DFT results

We ran LAK on r²SCAN geometries on an O atom (bonded to 2 In, 1 Ga and 1 Zn; to 1 In, 1 Ga and 1 Zn without the defect; 2.44 Å from the defect) at interstitial H (charge -1; as H on metal; nearest metals In at 1.8 Å, Zn at 1.9 Å, Zn at 2.1 Å, Zn at 2.3 Å and In at 3.2 Å) in InGaZnO4 quenched into the amorphous state at 3 K ps⁻¹ (remark: such values missed their lab check; a learned potential made the glass; usually not the lowest form at this charge; includes a lasting rearrangement of the glass) and found that its C_Q (e²qQ/h) of ¹⁷O is 3.80 MHz.